Relaxed structures from a DFT study of interstitial H near the interface of nitrided SiO2 on Si(110)

They can include metastable forms and reference structures, such as a clean host or a free molecule. Learned potentials proposed many of the starting structures, and made any amorphous part.

A periodic cell (H5N8O68Si155, charge -1), relaxed in r2SCAN:
236
Lattice="10.8886 0 0 0 11.5491 0 -0.726 -0.4287 31.4864" pbc="T T T"
Si 1.317 7.773 0.536
Si 2.535 5.647 0.686
Si 7.745 1.773 0.866
Si 7.957 5.515 0.936
Si 6.666 7.492 0.921
Si 2.804 9.532 0.88
Si 6.533 11.339 0.923
Si 7.954 9.452 1.022
Si 1.242 11.348 0.975
Si 2.345 1.889 1.071
Si 1.076 3.863 1.085
Si 6.497 3.7 1.156
Si 10.773 7.615 2.594
Si 9.317 1.778 2.697
Si 3.824 5.713 2.734
Si 9.341 5.715 2.815
Si 5.297 7.539 2.847
Si 3.783 1.772 2.943
Si 10.599 3.754 2.926
Si 3.954 9.475 2.893
Si 9.349 9.494 2.893
Si 5.213 11.428 2.867
Si 10.723 11.413 2.872
Si 5.096 3.737 2.973
Si 1.125 7.589 4.64
Si 7.97 1.807 4.672
Si 2.483 5.674 4.684
Si 7.968 5.681 4.75
Si 2.508 9.487 4.749
Si 1.142 3.73 4.787
Si 6.601 3.744 4.773
Si 6.603 7.578 4.791
Si 7.967 9.497 4.799
Si 1.146 11.416 4.815
Si 6.617 11.437 4.754
Si 2.48 1.792 4.864
Si 9.321 1.81 6.629
Si 3.856 5.656 6.63
Si 10.683 7.584 6.613
Si 3.884 1.806 6.737
Si 5.241 3.737 6.693
Si 10.678 3.737 6.699
Si 9.321 5.662 6.676
Si 5.221 7.581 6.69
Si 3.864 9.509 6.682
Si 9.312 9.497 6.719
Si 5.241 11.429 6.684
Si 10.664 11.422 6.713
Si 1.154 -0.115 8.623
Si 6.597 -0.11 8.617
Si 7.967 1.806 8.568
Si 1.162 3.733 8.604
Si 6.605 3.727 8.6
Si 2.508 5.664 8.572
Si 7.95 5.656 8.6
Si 1.144 7.585 8.569
Si 6.587 7.58 8.616
Si 2.505 9.508 8.607
Si 7.941 9.509 8.632
Si 2.52 1.807 8.655
Si -0.205 -0.124 10.545
Si 9.33 1.805 10.505
Si -0.202 3.736 10.519
Si 5.242 3.736 10.509
Si 3.872 5.654 10.498
Si 9.297 5.651 10.533
Si 5.221 7.584 10.528
Si 10.62 7.584 10.466
Si 3.864 9.506 10.531
Si 5.241 -0.128 10.551
Si 3.893 1.804 10.569
Si 9.294 9.515 10.556
H 2.313 7.613 10.764
Si 1.353 7.594 12.153
Si 7.956 1.8 12.426
Si 1.157 3.715 12.444
Si 6.605 3.726 12.423
Si 2.545 5.606 12.433
Si 6.6 7.596 12.434
Si 1.157 -0.102 12.476
Si 6.6 -0.114 12.492
Si 2.527 1.799 12.494
Si 7.949 5.665 12.47
Si 7.963 9.515 12.504
Si 2.556 9.574 12.479
Si -0.126 7.593 14.244
Si -0.28 3.728 14.294
Si 5.232 3.708 14.325
Si 3.924 5.65 14.325
Si -0.226 -0.121 14.377
Si 3.882 1.78 14.443
Si 9.288 1.782 14.361
Si 9.338 5.703 14.379
Si 5.254 7.61 14.358
Si 9.36 9.482 14.413
Si 3.92 9.557 14.387
Si 5.303 -0.109 14.481
Si 1.113 3.741 16.144
Si 6.596 3.701 16.21
Si 2.485 5.638 16.157
Si 1.245 7.616 16.169
Si 6.689 7.635 16.233
Si 1.075 -0.132 16.334
Si 2.412 1.814 16.311
Si 7.954 1.798 16.308
Si 7.928 5.649 16.286
Si 2.534 9.563 16.269
Si 8.087 9.519 16.41
Si 6.627 -0.16 16.482
Si 3.918 5.65 17.965
Si 5.219 7.572 18.009
Si 5.222 3.727 18.084
Si -0.159 3.784 18.075
Si 9.433 5.715 18.072
Si 0.012 7.51 18.127
Si 3.742 1.792 18.236
Si 9.329 1.882 18.204
Si 3.79 9.392 18.246
Si -0.263 -0.065 18.317
Si 5.086 -0.09 18.343
Si 9.482 9.379 18.375
O 0.953 3.981 19.301
O 6.319 4.024 19.323
H 8.466 1.957 19.419
O 3.204 5.836 19.444
O 5.927 7.474 19.494
O 2.769 8.92 19.476
O 0.714 0.23 19.616
O 9.057 5.948 19.695
N 0.656 7.099 19.759
O 8.622 9.033 19.754
O 5.625 0.413 19.883
N 3.153 1.428 19.905
Si 1.85 8.077 20.535
Si 1.653 1.053 20.631
Si 10.282 6.348 20.721
Si 4.608 1.297 20.838
Si 1.043 3.917 20.922
Si 5.99 4.049 20.914
Si 3.439 5.686 21.039
O 4.953 2.848 21.143
Si 5.908 7.143 21.067
O 0.883 2.345 21.281
N 5.182 5.555 21.347
Si 8.542 8.461 21.274
O 1.098 9.241 21.394
O 2.503 4.426 21.458
O 7.42 7.325 21.533
N -0.233 4.887 21.587
O 7.331 3.579 21.716
N 2.814 7.167 21.703
O 9.835 7.573 21.701
O 1.996 0.121 21.898
O 5.141 8.303 21.913
O 8.295 9.766 22.179
O 4.656 0.656 22.318
O 8.235 0.912 22.329
Si 1.703 10.227 22.514
Si 7.801 2.434 22.79
Si 3.793 8.13 22.789
Si 10.002 4.511 23.148
O 3.071 9.549 23.061
Si 8.036 11.029 23.126
O 9.176 3.104 23.362
O 8.975 5.663 23.638
Si 5.504 0.761 23.69
O 6.474 2.109 23.736
O 0.658 10.423 23.699
O 6.528 11.046 23.734
O 0.469 4.48 24.051
O 4.206 7.565 24.259
O 9.044 10.866 24.372
O 6.735 6.846 24.509
O 4.411 0.677 24.895
Si 8.149 6.166 24.939
Si -0.348 10.624 24.913
Si 5.319 6.976 25.282
Si 0.913 5.19 25.424
O 0.781 6.826 25.393
O 4.816 5.514 25.701
O 9.034 7.309 25.661
O 0.039 0.407 25.754
O 2.38 4.638 25.839
H 7.87 5.044 25.843
O -0.218 9.311 25.86
Si -0.379 7.724 26.147
Si 4.125 -0.076 26.3
O 4.939 10.099 26.292
O -0.253 4.76 26.468
Si 3.817 4.678 26.622
O 5.545 7.729 26.713
O 2.594 11.072 26.71
O 4.625 3.281 26.831
Si -0.45 0.802 27.243
O 8.952 0.159 27.388
Si 5.603 9.174 27.427
O 4.725 0.802 27.509
O -0.463 2.384 27.488
O 7.122 9.687 27.643
O -0.283 7.445 27.739
Si -0.205 3.935 27.84
Si 4.836 2.29 28.1
O 3.565 5.316 28.095
Si 1.88 10.735 28.144
O 0.597 0.148 28.301
O 1.471 9.191 28.394
Si 8.188 10.661 28.356
O 1.25 4.165 28.482
O 9.582 4.54 28.857
O 4.786 9.21 28.854
O 6.198 2.286 28.973
Si 0.683 7.876 28.96
O 9.329 9.722 29.008
O 3.625 2.693 29.074
Si 2.307 5.214 29.125
O 1.758 6.716 29.239
O 2.948 11.048 29.337
O 7.43 -0.011 29.48
O 8.597 2.382 29.787
Si 7.248 1.525 29.982
Si 3.981 9.997 30.044
Si 9.118 3.841 30.24
H 2.716 0.973 30.525
N -0.123 8.019 30.488
Si 9.658 9.338 30.541
Si 3.427 3.101 30.628
N 2.637 4.645 30.707
O 8.054 4.791 30.999
O 3.102 9.05 31.032
O 4.966 10.874 30.971
N 2.627 1.729 31.197
O -0.501 3.537 31.166
H 5.065 7.098 31.199
O 8.262 8.938 31.226
O -0.574 10.658 31.229
O 4.88 3.356 31.266

A periodic cell (H5N8O68Si155, charge -1), relaxed in r2SCAN:
236
Lattice="10.8886 0 0 0 11.5491 0 -0.726 -0.4287 31.4864" pbc="T T T"
Si 1.322 7.773 0.536
Si 2.541 5.648 0.682
Si 7.748 1.773 0.862
Si 7.967 5.516 0.938
Si 6.676 7.494 0.918
Si 2.811 9.531 0.878
Si 6.538 11.337 0.92
Si 7.963 9.454 1.023
Si 1.253 11.35 0.972
Si 2.358 1.89 1.071
Si 1.085 3.861 1.083
Si 6.505 3.703 1.154
Si 10.782 7.616 2.599
Si 9.324 1.778 2.691
Si 3.833 5.715 2.725
Si 9.351 5.716 2.817
Si 5.307 7.54 2.842
Si 3.795 1.775 2.943
Si 10.607 3.753 2.923
Si 3.962 9.474 2.89
Si 9.361 9.497 2.892
Si 5.221 11.428 2.866
Si 10.735 11.416 2.869
Si 5.108 3.74 2.972
Si 1.138 7.588 4.647
Si 7.98 1.807 4.668
Si 2.494 5.673 4.673
Si 2.515 9.489 4.746
Si 1.149 3.731 4.784
Si 6.614 3.746 4.773
Si 7.981 5.684 4.753
Si 6.617 7.581 4.784
Si 7.98 9.5 4.795
Si 1.158 11.421 4.812
Si 6.627 11.438 4.752
Si 2.492 1.798 4.863
Si 9.324 1.81 6.629
Si 3.862 5.659 6.614
Si 10.688 7.589 6.625
Si 3.896 1.811 6.735
Si 5.252 3.745 6.69
Si 10.689 3.733 6.702
Si 9.332 5.66 6.684
Si 5.232 7.578 6.678
Si 3.876 9.504 6.673
Si 9.322 9.506 6.718
Si 5.245 11.427 6.678
Si 10.676 11.428 6.709
Si 1.157 -0.114 8.625
Si 2.523 1.809 8.647
Si 7.957 1.795 8.562
Si 1.167 3.735 8.613
Si 6.615 3.73 8.599
Si 2.524 5.659 8.565
Si 7.968 5.663 8.614
Si 1.159 7.579 8.569
Si 6.604 7.586 8.596
Si 2.509 9.508 8.592
Si 7.953 9.511 8.629
Si 6.588 11.427 8.614
Si 3.937 5.658 10.448
Si -0.217 -0.118 10.535
Si 9.318 1.808 10.49
Si -0.201 3.73 10.52
Si 5.263 3.727 10.514
Si 9.332 5.66 10.542
Si -0.196 7.583 10.518
Si 5.255 7.593 10.514
Si 3.867 9.501 10.522
Si 9.318 9.502 10.547
Si 5.229 -0.123 10.557
Si 3.882 1.811 10.572
H 1.33 5.667 10.763
Si 2.313 5.664 12.128
Si 7.949 1.792 12.413
Si 1.127 3.668 12.449
Si 6.603 3.721 12.434
Si 6.595 7.598 12.444
Si 1.154 -0.119 12.454
Si 6.593 -0.121 12.493
Si 2.524 1.782 12.507
Si 7.944 5.667 12.453
Si 1.121 7.646 12.471
Si 2.521 9.526 12.462
Si 7.962 9.511 12.486
Si 3.825 5.668 14.159
Si -0.287 3.706 14.305
Si 5.186 3.752 14.304
Si 5.221 7.572 14.346
Si -0.22 -0.115 14.367
Si 3.888 1.787 14.443
Si 9.272 1.773 14.355
Si 9.305 5.667 14.384
Si -0.225 7.608 14.401
Si 3.915 9.535 14.361
Si 9.313 9.527 14.427
Si 5.286 -0.119 14.475
Si 1.111 3.748 16.146
Si 2.509 5.627 16.094
Si 6.564 3.7 16.183
Si 1.272 7.604 16.215
Si 6.664 7.634 16.215
Si 1.072 -0.129 16.329
Si 2.408 1.819 16.305
Si 7.93 1.796 16.293
Si 7.898 5.646 16.293
Si 2.535 9.57 16.252
Si 8.056 9.519 16.427
Si 6.604 -0.162 16.482
Si 3.905 5.645 17.936
Si 5.204 7.567 17.995
Si 5.212 3.725 18.072
Si -0.171 3.783 18.068
Si 9.414 5.709 18.073
Si -0.004 7.503 18.137
Si 3.73 1.794 18.233
Si 9.312 1.881 18.186
Si 3.78 9.39 18.236
Si -0.273 -0.062 18.309
Si 5.068 -0.092 18.343
Si 9.474 9.381 18.375
O 0.932 3.973 19.302
O 6.312 4.021 19.308
H 8.452 1.95 19.404
O 3.188 5.829 19.419
O 5.924 7.471 19.476
O 2.742 8.916 19.453
O 0.698 0.243 19.609
O 9.044 5.943 19.698
N 0.64 7.093 19.762
O 8.617 9.036 19.756
O 5.609 0.406 19.883
N 3.14 1.433 19.903
Si 1.837 8.074 20.525
Si 1.641 1.056 20.628
Si 10.267 6.344 20.726
Si 4.596 1.298 20.835
Si 1.032 3.916 20.921
Si 5.984 4.049 20.9
Si 3.428 5.684 21.014
Si 5.899 7.142 21.049
O 4.949 2.848 21.133
O 0.875 2.345 21.288
N 5.172 5.555 21.326
Si 8.531 8.461 21.274
O 2.494 4.427 21.444
O 1.087 9.239 21.385
O 7.409 7.324 21.524
N -0.243 4.886 21.589
O 7.325 3.582 21.705
N 2.809 7.166 21.685
O 9.822 7.571 21.704
O 1.986 0.117 21.889
O 5.131 8.305 21.891
O 8.283 9.765 22.18
O 4.642 0.661 22.317
O 8.225 0.914 22.32
Si 1.694 10.223 22.505
Si 7.792 2.437 22.781
Si 3.787 8.128 22.771
O 3.063 9.545 23.048
Si 9.995 4.508 23.149
Si 8.028 11.033 23.122
O 9.165 3.103 23.359
O 8.971 5.662 23.64
Si 5.496 0.767 23.686
O 6.465 2.114 23.727
O 0.652 10.419 23.693
O 6.521 11.053 23.73
O 0.463 4.475 24.052
O 4.205 7.564 24.241
O 9.04 10.874 24.365
O 6.732 6.848 24.503
O 4.406 0.683 24.894
Si 8.144 6.166 24.94
Si -0.353 10.625 24.907
Si 5.314 6.978 25.27
Si 0.909 5.189 25.422
O 0.775 6.825 25.39
O 0.041 0.405 25.749
O 4.809 5.518 25.692
O 9.029 7.308 25.664
O 2.377 4.638 25.836
H 7.861 5.044 25.843
O -0.225 9.31 25.854
Si -0.384 7.724 26.145
Si 4.127 -0.072 26.299
O 4.952 10.109 26.288
O -0.254 4.76 26.469
Si 3.816 4.681 26.616
O 5.539 7.733 26.701
O 2.599 11.066 26.709
O 4.629 3.286 26.828
Si -0.448 0.8 27.238
O 8.955 0.155 27.383
Si 5.606 9.175 27.421
O 4.723 0.808 27.508
O -0.463 2.382 27.483
O 7.128 9.678 27.643
O -0.285 7.448 27.737
Si -0.202 3.931 27.839
Si 4.84 2.295 28.096
O 3.564 5.319 28.089
Si 1.883 10.733 28.143
O 0.601 0.148 28.296
O 1.473 9.189 28.393
Si 8.192 10.658 28.353
O 1.254 4.158 28.478
O 4.787 9.211 28.847
O 9.588 4.537 28.858
O 6.203 2.289 28.969
Si 0.682 7.875 28.958
O 9.335 9.725 29.007
O 3.632 2.699 29.072
Si 2.308 5.212 29.12
O 1.753 6.712 29.235
O 2.95 11.047 29.336
O 7.431 -0.01 29.473
O 8.602 2.38 29.787
Si 7.251 1.524 29.978
Si 3.985 9.995 30.041
Si 9.126 3.838 30.241
H 2.727 0.975 30.524
N -0.12 8.02 30.489
Si 9.664 9.341 30.541
Si 3.435 3.105 30.627
N 2.64 4.646 30.702
O 8.065 4.79 31.002
O 3.107 9.047 31.029
O 4.971 10.87 30.969
N 2.641 1.73 31.198
O -0.492 3.53 31.164
H 5.079 7.101 31.194
O 8.268 8.945 31.225
O -0.565 10.661 31.227
O 4.888 3.365 31.265

A periodic cell (H5N8O68Si155, charge -1), relaxed in r2SCAN:
236
Lattice="10.8886 0 0 0 11.5491 0 -0.726 -0.4287 31.4864" pbc="T T T"
Si 1.296 7.754 0.527
Si 2.52 5.63 0.666
Si 7.723 1.757 0.861
Si 7.934 5.5 0.928
Si 6.644 7.479 0.914
Si 2.779 9.516 0.873
Si 6.512 11.323 0.918
Si 7.933 9.436 1.012
Si 1.218 11.334 0.97
Si 2.315 1.878 1.059
Si 6.474 3.685 1.147
Si 1.052 3.852 1.072
Si 10.747 7.598 2.589
Si 9.29 1.758 2.69
Si 3.8 5.699 2.689
Si 9.316 5.695 2.81
Si 5.271 7.522 2.837
Si 5.172 11.41 2.848
Si 3.754 1.759 2.928
Si 10.573 3.731 2.911
Si 3.925 9.453 2.883
Si 9.323 9.477 2.886
Si 10.7 11.395 2.868
Si 5.068 3.723 2.961
Si 2.453 5.657 4.63
Si 1.102 7.573 4.632
Si 7.926 1.777 4.652
Si 7.94 5.663 4.745
Si 2.482 9.468 4.739
Si 6.57 11.42 4.728
Si 1.118 3.708 4.771
Si 6.575 3.726 4.766
Si 6.577 7.56 4.779
Si 7.921 9.49 4.777
Si 1.126 11.4 4.809
Si 2.461 1.774 4.857
Si 3.847 5.645 6.52
Si 9.27 1.781 6.601
Si 10.625 7.594 6.586
Si 3.875 1.796 6.728
Si 5.228 3.729 6.696
Si 10.627 3.699 6.662
Si 9.302 5.647 6.667
Si 5.209 7.564 6.688
Si 3.856 9.491 6.666
Si 9.266 9.509 6.694
Si 5.228 11.411 6.682
Si 10.644 11.41 6.706
Si 2.221 5.635 8.168
Si 1.085 7.624 8.507
Si 2.522 1.798 8.649
Si 7.947 1.802 8.568
Si 1.091 3.669 8.554
Si 6.598 3.742 8.601
Si 7.959 5.661 8.605
Si 6.589 7.577 8.604
Si 2.513 9.498 8.596
Si 7.949 9.5 8.641
Si 1.152 11.424 8.611
Si 6.591 11.424 8.618
H 3.242 5.677 9.477
Si -0.188 -0.108 10.538
Si 9.338 1.811 10.493
Si -0.191 3.736 10.512
Si 9.344 5.669 10.529
Si -0.186 7.591 10.509
Si 3.884 9.519 10.517
Si 5.253 -0.108 10.565
Si 3.897 1.82 10.567
Si 5.312 3.704 10.566
Si 5.315 7.652 10.57
Si 9.34 9.518 10.553
Si 4.145 5.688 10.837
Si 8.012 1.796 12.443
Si 1.185 3.739 12.42
Si 1.18 7.607 12.436
Si 1.188 -0.097 12.459
Si 6.633 -0.1 12.497
Si 2.556 1.813 12.502
Si 6.668 3.72 12.453
Si 2.534 5.677 12.496
Si 7.986 5.683 12.461
Si 6.664 7.634 12.467
Si 2.551 9.528 12.455
Si 8.022 9.542 12.518
Si -0.228 3.743 14.293
Si 5.264 3.732 14.33
Si 3.954 5.678 14.347
Si -0.15 -0.094 14.395
Si 3.921 1.802 14.45
Si 9.348 1.792 14.37
Si 9.353 5.689 14.383
Si -0.168 7.616 14.383
Si 5.293 7.629 14.371
Si 3.945 9.562 14.366
Si 9.386 9.554 14.439
Si 5.328 -0.098 14.477
Si 6.624 3.718 16.219
Si 1.151 3.76 16.153
Si 2.533 5.648 16.194
Si 1.315 7.635 16.225
Si 2.462 1.841 16.322
Si 7.991 1.816 16.305
Si 7.955 5.666 16.3
Si 6.722 7.657 16.251
Si 2.59 9.591 16.274
Si 1.131 -0.108 16.353
Si 8.115 9.541 16.433
Si 6.654 -0.142 16.482
Si 3.956 5.666 17.995
Si 5.259 7.587 18.031
Si 5.264 3.744 18.106
Si -0.125 3.798 18.083
Si 9.465 5.728 18.081
Si 0.041 7.526 18.15
Si 3.781 1.812 18.246
Si 9.361 1.897 18.207
Si -0.226 -0.047 18.325
Si 3.834 9.406 18.258
Si 5.123 -0.073 18.354
Si 9.515 9.398 18.391
O 0.986 3.993 19.31
O 6.357 4.045 19.345
H 8.498 1.969 19.422
O 3.237 5.849 19.468
O 5.956 7.49 19.52
O 2.796 8.928 19.474
O 0.744 0.246 19.627
O 9.084 5.968 19.701
N 0.685 7.109 19.773
O 8.652 9.043 19.765
O 5.66 0.433 19.892
N 3.184 1.442 19.911
Si 1.881 8.09 20.543
Si 1.686 1.068 20.641
Si 10.307 6.358 20.733
Si 4.638 1.312 20.847
Si 1.069 3.93 20.933
Si 6.016 4.064 20.935
Si 3.465 5.7 21.062
Si 5.934 7.156 21.093
O 4.975 2.865 21.152
O 0.914 2.357 21.29
Si 8.568 8.47 21.285
N 5.207 5.568 21.371
O 1.128 9.259 21.394
O 2.525 4.442 21.477
N -0.217 4.892 21.589
O 7.449 7.332 21.55
O 7.351 3.587 21.74
N 2.839 7.184 21.715
O 9.863 7.584 21.712
O 2.029 0.134 21.905
O 5.167 8.316 21.939
O 8.311 9.774 22.184
O 4.68 0.666 22.323
O 8.245 0.915 22.339
Si 1.725 10.242 22.521
Si 7.816 2.434 22.809
Si 3.812 8.143 22.808
Si 10.014 4.51 23.149
O 3.088 9.562 23.078
Si 8.047 11.032 23.136
O 9.197 3.098 23.371
O 8.981 5.657 23.633
Si 5.518 0.761 23.703
O 0.666 10.44 23.693
O 6.539 11.045 23.743
O 6.49 2.108 23.754
O 0.485 4.481 24.045
O 4.213 7.565 24.272
O 9.054 10.863 24.38
O 6.738 6.836 24.508
O 4.414 0.667 24.896
Si 8.158 6.167 24.936
Si -0.335 10.628 24.914
Si 5.325 6.963 25.29
Si 0.918 5.186 25.424
O 0.79 6.822 25.391
O 9.043 7.321 25.638
O 4.819 5.5 25.699
O 0.044 0.411 25.755
O 2.382 4.629 25.836
H 7.888 5.05 25.849
O -0.196 9.309 25.852
Si -0.371 7.725 26.138
Si 4.118 -0.09 26.299
O 4.921 10.078 26.287
O -0.262 4.755 26.453
Si 3.818 4.665 26.62
O 5.553 7.713 26.72
O 2.584 11.066 26.705
O 4.622 3.266 26.827
Si -0.457 0.801 27.243
O 8.948 0.151 27.381
Si 5.593 9.163 27.427
O 4.723 0.785 27.506
O -0.479 2.382 27.482
O 7.109 9.687 27.635
O -0.291 7.439 27.729
Si -0.221 3.934 27.829
Si 4.826 2.273 28.097
O 3.562 5.304 28.09
Si 1.869 10.73 28.14
O 0.59 0.148 28.3
Si 8.18 10.655 28.35
O 1.455 9.187 28.389
O 1.236 4.165 28.463
O 9.562 4.537 28.843
O 4.774 9.195 28.852
O 6.184 2.275 28.973
Si 0.671 7.868 28.954
O 9.316 9.709 28.998
O 3.607 2.673 29.061
Si 2.296 5.207 29.112
O 1.751 6.711 29.225
O 2.94 11.037 29.328
O 7.425 -0.017 29.474
O 8.583 2.377 29.779
Si 7.237 1.516 29.981
Si 3.966 9.983 30.04
Si 9.1 3.838 30.228
H 2.692 0.955 30.516
N -0.142 8.003 30.478
Si 9.638 9.321 30.533
Si 3.405 3.083 30.616
N 2.618 4.628 30.687
O 8.034 4.784 30.99
O 3.081 9.04 31.026
O 4.953 10.861 30.962
O -0.515 3.538 31.148
N 2.599 1.715 31.184
H 5.046 7.082 31.189
O 8.24 8.923 31.213
O -0.596 10.642 31.223
O 4.857 3.334 31.256

A periodic cell (H5N8O68Si155, net moment 1 μB), relaxed in r2SCAN:
236
Lattice="10.8886 0 0 0 11.5491 0 -0.726 -0.4287 31.4864" pbc="T T T"
Si 1.31 7.768 0.515
Si 2.532 5.644 0.654
Si 7.737 1.771 0.853
Si 7.944 5.515 0.919
Si 6.654 7.494 0.907
Si 2.791 9.53 0.865
Si 6.525 11.338 0.907
Si 2.326 1.889 1.049
Si 7.944 9.451 1.004
Si 1.228 11.345 0.959
Si 6.489 3.697 1.143
Si 1.066 3.867 1.064
Si 10.76 7.615 2.578
Si 9.304 1.774 2.681
Si 3.818 5.713 2.681
Si 9.331 5.713 2.8
Si 5.284 7.54 2.831
Si 5.19 11.427 2.843
Si 3.767 1.774 2.921
Si 10.586 3.748 2.904
Si 3.939 9.472 2.877
Si 9.337 9.494 2.878
Si 10.713 11.412 2.859
Si 5.084 3.737 2.958
Si 7.945 1.795 4.647
Si 2.466 5.671 4.612
Si 1.116 7.591 4.623
Si 7.955 5.68 4.734
Si 2.496 9.488 4.734
Si 6.587 11.437 4.725
Si 2.474 1.791 4.849
Si 1.13 3.723 4.763
Si 6.59 3.741 4.76
Si 6.593 7.577 4.773
Si 7.94 9.506 4.771
Si 1.137 11.417 4.802
Si 3.861 5.656 6.512
Si 9.282 1.793 6.604
Si 10.634 7.607 6.577
Si 3.885 1.806 6.721
Si 5.238 3.738 6.688
Si 10.636 3.712 6.655
Si 9.309 5.659 6.662
Si 5.218 7.581 6.678
Si 3.866 9.506 6.66
Si 9.277 9.52 6.693
Si 5.242 11.425 6.676
Si 10.657 11.424 6.702
Si 2.249 5.651 8.183
Si 1.09 7.633 8.511
Si 1.157 -0.117 8.613
Si 2.531 1.806 8.642
Si 7.955 1.808 8.568
Si 1.098 3.677 8.558
Si 6.604 3.746 8.602
Si 7.968 5.665 8.603
Si 6.593 7.575 8.602
Si 2.52 9.507 8.588
Si 7.952 9.503 8.635
Si 6.595 11.429 8.618
H 3.256 5.677 9.476
Si -0.19 -0.113 10.538
Si 9.336 1.808 10.499
Si -0.192 3.737 10.516
Si 9.336 5.665 10.533
Si -0.19 7.588 10.508
Si 3.877 9.511 10.524
Si 5.248 -0.116 10.562
Si 3.889 1.812 10.573
Si 5.313 3.692 10.564
Si 5.311 7.644 10.568
Si 9.334 9.513 10.556
Si 4.132 5.671 10.839
Si 8.002 1.784 12.445
Si 1.177 3.724 12.431
Si 1.172 7.601 12.445
Si 1.175 -0.11 12.465
Si 6.62 -0.113 12.5
Si 2.547 1.8 12.508
Si 6.663 3.709 12.463
Si 2.521 5.667 12.504
Si 7.981 5.673 12.467
Si 6.657 7.623 12.476
Si 2.543 9.521 12.462
Si 8.013 9.534 12.517
Si -0.244 3.725 14.301
Si 5.251 3.714 14.337
Si -0.168 -0.11 14.396
Si 9.328 1.776 14.377
Si 3.943 5.665 14.363
Si 9.339 5.673 14.396
Si -0.181 7.6 14.392
Si 5.281 7.616 14.379
Si 3.932 9.548 14.374
Si 9.369 9.535 14.445
Si 5.316 -0.113 14.482
Si 3.905 1.785 14.456
Si 1.133 3.741 16.162
Si 6.611 3.701 16.226
Si 2.514 5.63 16.2
Si 1.298 7.619 16.231
Si 2.444 1.823 16.328
Si 7.975 1.798 16.313
Si 7.939 5.65 16.31
Si 6.708 7.641 16.257
Si 2.575 9.575 16.279
Si 1.113 -0.125 16.358
Si 8.101 9.525 16.441
Si 6.639 -0.159 16.489
Si 3.944 5.649 18
Si 5.244 7.572 18.037
Si 5.251 3.729 18.113
Si -0.143 3.783 18.095
Si 9.45 5.713 18.092
Si 9.343 1.881 18.217
Si 0.025 7.512 18.16
Si -0.241 -0.061 18.334
Si 3.767 1.798 18.254
Si 3.819 9.392 18.266
Si 5.106 -0.087 18.361
Si 9.501 9.385 18.403
O 0.974 3.978 19.311
O 6.348 4.033 19.343
H 8.474 1.951 19.427
O 3.222 5.835 19.467
O 5.953 7.472 19.516
O 2.776 8.912 19.469
O 0.738 0.236 19.622
O 9.069 5.956 19.707
N 0.671 7.096 19.776
O 8.638 9.032 19.772
O 5.648 0.421 19.891
N 3.175 1.43 19.913
Si 1.676 1.056 20.645
Si 1.867 8.077 20.55
Si 10.294 6.346 20.742
Si 4.629 1.302 20.852
Si 1.058 3.918 20.938
Si 6.01 4.054 20.937
O 4.966 2.856 21.145
Si 3.455 5.688 21.065
Si 5.925 7.146 21.093
O 0.901 2.345 21.289
Si 8.557 8.463 21.297
N 5.198 5.557 21.367
O 1.116 9.249 21.395
O 2.516 4.428 21.475
N -0.227 4.88 21.591
O 7.438 7.324 21.554
O 7.346 3.576 21.736
N 2.829 7.171 21.716
O 9.853 7.576 21.716
O 2.025 0.121 21.902
O 5.152 8.309 21.925
O 8.304 9.768 22.191
O 4.674 0.658 22.325
O 8.241 0.908 22.343
Si 1.715 10.231 22.524
Si 7.813 2.428 22.812
Si 3.805 8.135 22.808
O 3.077 9.551 23.078
Si 8.042 11.027 23.145
Si 10.01 4.503 23.157
O 9.192 3.094 23.375
O 8.98 5.654 23.638
Si 5.514 0.759 23.706
O 0.655 10.438 23.69
O 6.533 11.042 23.748
O 6.484 2.106 23.753
O 0.486 4.478 24.043
O 4.216 7.561 24.269
O 9.048 10.859 24.389
O 6.744 6.845 24.508
O 4.41 0.673 24.898
Si 8.161 6.17 24.941
Si -0.339 10.629 24.918
Si 5.331 6.967 25.288
Si 0.925 5.189 25.417
O 0.797 6.825 25.383
O 9.051 7.324 25.639
O 4.83 5.502 25.696
O 0.044 0.414 25.754
O 2.389 4.632 25.831
H 7.887 5.057 25.856
O -0.19 9.313 25.858
Si -0.363 7.726 26.135
Si 4.12 -0.085 26.3
O 4.918 10.081 26.285
O -0.253 4.762 26.45
Si 3.826 4.668 26.613
O 5.554 7.718 26.719
O 2.585 11.079 26.708
O 4.628 3.268 26.822
Si -0.454 0.809 27.241
O 8.949 0.162 27.381
Si 5.596 9.169 27.422
O 4.733 0.787 27.508
O -0.472 2.39 27.482
O 7.11 9.697 27.632
O -0.276 7.438 27.726
Si -0.213 3.941 27.825
Si 4.836 2.278 28.09
O 3.569 5.309 28.084
Si 1.87 10.74 28.14
O 0.589 0.153 28.303
Si 8.184 10.662 28.344
O 1.465 9.195 28.392
O 1.241 4.174 28.467
O 9.569 4.547 28.837
Si 0.684 7.873 28.948
O 4.78 9.206 28.851
O 6.195 2.284 28.969
O 9.32 9.713 28.992
O 3.621 2.68 29.06
Si 2.306 5.216 29.105
O 1.766 6.721 29.233
O 2.94 11.049 29.333
O 7.435 -0.013 29.479
O 8.595 2.385 29.784
Si 7.249 1.523 29.97
Si 3.974 9.997 30.034
Si 9.108 3.851 30.221
H 2.703 0.966 30.511
N -0.13 8.013 30.475
Si 9.648 9.329 30.524
Si 3.418 3.093 30.61
N 2.631 4.638 30.685
O 8.041 4.797 30.985
O 3.098 9.052 31.029
O 4.959 10.877 30.96
N 2.615 1.724 31.183
O -0.51 3.56 31.15
H 5.049 7.098 31.189
O 8.254 8.927 31.214
O -0.59 10.65 31.221
O 4.867 3.347 31.259
